DFT results

Q: What does PET-MAD-S 1.6 (machine-learned potential) give for monoclinic Al3AsP2 [No. 8]?
A: The bulk modulus is 75 GPa.